We ran PBE on the (11-20) facet of B3N2P in P3m1 (6.9 Å thick film) (remark: doubtful: it includes the strain energy of another functional's geometry) and found that its surface energy per unit area is 0.48 J/m^2. We ran PET-OMat-S (machine-learned potential) on the (11-20) facet of In4NPAs2 in R3m (8.1 Å thick film) and found that its surface energy per unit area is 0.33 J/m^2.